r2SCAN+U run on normal spinel manganese gallate finished: largest atomic moment = 4.05 μB, magnetisation = 0.00 T, lead of parallel spins over the best other order = -24 meV per magnetic atom; vs measured: ordered moment 3.6 μB (spinel, for Mn, Mn2+ on tetrahedral A sites, neutron diffraction)